Calculations on the band of the O-H stretch of OH bonded to Si (one mode per cell) at the reacting site before the step O-H* + O-Hf(OH)3* → (O)2Hf(OH)2* + H2O (earlier: HfCl4 binds at O-H and loses Cl as HCl, then H2O replaces the grafted group's Cl with OH, releasing HCl (three times)) on amorphous SiO2 with 4.1 OH per nm² (1.5 nm² cell) with rev-vdW-DF2 (remark: such values missed their lab check in r2SCAN+rVV10; one small patch, and a learned potential made the glass) yield a harmonic vibrational frequency of 3705 cm⁻¹.